Simulation summary

## sixfold-coordinated site on ScF3(100), reaction Sc* + 3 F* + 2 CH4(g) → Sc vacancy + ScF(CH3)2(g) + 2 HF(g) at a top Sc atom (originally bonded to 6 F), 1.62 nm² slab cell
r2SCAN+rVV10 results
remark: this method missed its lab check on which materials etch; includes a rearrangement of the surface; the vacancy's form may be peculiar to r2SCAN+rVV10
energy of the overall reaction per atom removed: 9.95 eV

## LaF3(0001), reaction La* + 3 F* + 2 NMe3(g) → La vacancy + LaF3(NMe3)2(g) at a top La atom (originally bonded to 9 F), 1.33 nm² cell
HSE06-D3(BJ)//r2SCAN+rVV10 results
remark: not checked against measurements
energy of the overall reaction per atom removed: 3.85 eV

## amorphous-phase Al2O3, θ(F) = 7.2 nm⁻², reaction Al* + 3 F* + Ga(NMe2)3(g) → Al vacancy + AlF2(NMe2)(g) + GaF(NMe2)2(g) at a top Al atom (originally bonded to 2 O and 2 F), 1.11 nm² slab cell
RPBE//r2SCAN+rVV10 results
remark: r2SCAN+rVV10 missed its lab check on which materials etch; one patch of a glass that a learned potential made; the surface is metastable, as it has a lower form
energy of the overall reaction per atom removed: 1.76 eV

## LiF(100), reaction Li* + F* + 2 NH3(g) → Li vacancy + LiF(NH3)2(g) at a top Li atom (originally bonded to 5 F), 1.18 nm² slab cell
rev-vdW-DF2//r2SCAN+rVV10 results
remark: not checked against measurements
energy of the overall reaction per atom removed: 2.24 eV

## MgF2(s) (P42/mnm), etch reaction MgF2(s) + 2 HNMe2(g) → Mg(NMe2)2(g) + 2 HF(g)
rev-vdW-DF2//r2SCAN+rVV10 results
remark: only r2SCAN+rVV10 has a lab check's verdict
energy of the overall reaction per atom removed: 6.63 eV

## bulk TiO2 (I41/amd), etch reaction TiO2(s) + 4 Hhfac(g) → Ti(hfac)4(g) + 2 H2O(g)
r2SCAN+rVV10 results
energy of the overall reaction per atom removed: -0.04 eV

## bulk ZnCl2 (Pna21), etch reaction ZnCl2(s) + 2 NMe3(g) → ZnCl2(NMe3)2(g)
r2SCAN+rVV10 results
energy of the overall reaction per atom removed: -0.62 eV

## (01-12) face of α-AlF3 after addition of one AlF3 formula unit, reaction Al* + 3 F* + 2 HCl(g) → AlFCl2(g) + 2 HF(g) at the added Al atom (originally bonded to 5 F), 1.92 nm² slab cell
r2SCAN+rVV10 results
remark: this method missed its lab check on which materials etch
energy of the overall reaction per atom removed: 3.95 eV

## PdCl2(s) (Pnnm), etch reaction PdCl2(s) + 2 CO(g) → PdCl2(CO)2(g)
RPBE//r2SCAN+rVV10 results
remark: only r2SCAN+rVV10 has a lab check's verdict
energy of the overall reaction per atom removed: -1.16 eV

## HfF4(s) (C2/c), etch reaction HfF4(s) + 2 CH3COOH(g) → HfF2(CH3COO)2(g) + 2 HF(g)
RPBE//r2SCAN+rVV10 results
remark: only r2SCAN+rVV10 has a lab check's verdict
energy of the overall reaction per atom removed: 1.08 eV

## CaF2(111), reaction Ca* + 2 F* + Hhfac(g) → Ca vacancy + CaF(hfac)(g) + HF(g) at a top Ca atom (originally bonded to 7 F), 1.52 nm² slab cell
rev-vdW-DF2//r2SCAN+rVV10 results
remark: r2SCAN+rVV10 missed its lab check on which materials etch
energy of the overall reaction per atom removed: 5.18 eV

## AgCl(100), reaction Ag* + Cl* + CF3COOH(g) → Ag vacancy + Ag(CF3COO)(g) + HCl(g) at a top Ag atom (originally bonded to 4 Cl), 1.81 nm² slab cell
RPBE//r2SCAN+rVV10 results
remark: r2SCAN+rVV10 missed its lab check on which materials etch; the whole slab distorted, so it may not be the real surface
energy of the overall reaction per atom removed: 1.48 eV

## ZnO(s) (P63mc), etch reaction ZnO(s) + 2 HCl(g) + en(g) → ZnCl2(en)(g) + H2O(g) (en = ethylenediamine)
ωB97M-V//r2SCAN+rVV10 results
remark: only r2SCAN+rVV10 has a lab check's verdict
energy of the overall reaction per atom removed: -1.69 eV

## MnCl2(10-14), reaction Mn* + 2 Cl* + 2 PMe3(g) → Mn vacancy + MnCl2(PMe3)2(g) at a top Mn atom (originally bonded to 5 Cl), 1.58 nm² slab cell
rev-vdW-DF2//r2SCAN+rVV10 results
remark: not checked against measurements
energy of the overall reaction per atom removed: 0.25 eV

## fluorinated m-ZrO2(-111) with 18.0 F/nm², reaction Zr* + 4 F* + 2 C2H6(g) → Zr vacancy + ZrF2(C2H5)2(g) + 2 HF(g) at a top Zr atom (originally bonded to already come out onto the surface, 6.4 Å from its site, and has 6 F), on a reconstructed surface, cell area 1.33 nm²
rev-vdW-DF2//r2SCAN+rVV10 results
remark: r2SCAN+rVV10 missed its lab check on which materials etch; the surface has many rebuilt forms, and lower ones may exist; the surface is metastable, as it has a lower form
energy of the overall reaction per atom removed: 6.91 eV

## InF3(01-12), reaction In* + 3 F* + 3 Zn(C2H5)2(g) → In vacancy + In(C2H5)3(g) + 3 ZnF(C2H5)(g) at a top In atom (originally bonded to 6 F), 1.17 nm² slab cell
HSE06-D3(BJ)//r2SCAN+rVV10 results
remark: r2SCAN+rVV10 missed its lab check on which materials etch
energy of the overall reaction per atom removed: 3.75 eV

## a-AlOF, reaction Al* + 3 F* + C2H6(g) → Al vacancy + AlF2(C2H5)(g) + HF(g) at a top Al atom (originally bonded to 4 F and 2 O), on a reconstructed surface, cell area 1.39 nm²
RPBE//r2SCAN+rVV10 results
remark: r2SCAN+rVV10 missed its lab check on which materials etch; one site of one small amorphous model
energy of the overall reaction per atom removed: 4.79 eV

## NiCl2(10-14), reaction Ni* + 2 Cl* + 2 Hdmae(g) → Ni vacancy + Ni(dmae)2(g) + 2 HCl(g) (dmae = 2-dimethylaminoethoxide) at a top Ni atom (originally bonded to 5 Cl), 1.44 nm² cell
HSE06-D3(BJ)//r2SCAN+rVV10 results
remark: r2SCAN+rVV10 missed its lab check on which materials etch; another spin state is close in energy
energy of the overall reaction per atom removed: 3.39 eV

## β-ZrF4(100) surface, reaction Zr* + 4 F* + HCOOH(g) → Zr vacancy + ZrF3(HCOO)(g) + HF(g) at a top Zr atom (originally bonded to 6 F), 1.54 nm² slab cell
ωB97M-V//r2SCAN+rVV10 results
remark: r2SCAN+rVV10 missed its lab check on which materials etch
energy of the overall reaction per atom removed: 3.70 eV

## amorphous HfO2 with 6.7 F per nm², reaction Hf* + 4 F* + 3 SiH4(g) → Hf vacancy + HfH3F(g) + 3 SiH3F(g) at a top Hf atom (originally bonded to 5 F and 1 O), 1.19 nm² cell
r2SCAN+rVV10 results
remark: this method missed its lab check on which materials etch; one patch of a glass that a learned potential made; the surface is metastable, as it has a lower form
energy of the overall reaction per atom removed: 7.84 eV

## CuCl2(s) (C2/m), etch reaction CuCl2(s) + NMe3(g) → CuCl2(NMe3)(g)
RPBE//r2SCAN+rVV10 results
remark: only r2SCAN+rVV10 has a lab check's verdict
energy of the overall reaction per atom removed: -0.30 eV

## clean In2O3(111), bixbyite (D5_3) structure, reaction In* + 3 HCOOH(g) → In vacancy holding 3 H + In(HCOO)3(g) at a top In atom (originally bonded to 5 O), 1.78 nm² slab cell
r2SCAN+rVV10 results
remark: this method missed its lab check on which materials etch; the last uptake includes an O atom's return to its site
energy of the overall reaction per atom removed: -0.96 eV

## CdF2(111), reaction Cd* + 2 F* + HCl(g) → Cd vacancy + CdFCl(g) + HF(g) at a top Cd atom (originally bonded to 7 F), 1.50 nm² slab cell
RPBE//r2SCAN+rVV10 results
remark: r2SCAN+rVV10 missed its lab check on which materials etch
energy of the overall reaction per atom removed: 1.64 eV

## β-ZrF4(100), reaction Zr* + 4 F* + 2 Si(CH3)3(OCH3)(g) → Zr vacancy + ZrF2(OCH3)2(g) + 2 SiF(CH3)3(g) at a top Zr atom (originally bonded to 6 F), 1.54 nm² cell
rev-vdW-DF2//r2SCAN+rVV10 results
remark: r2SCAN+rVV10 missed its lab check on which materials etch
energy of the overall reaction per atom removed: 2.33 eV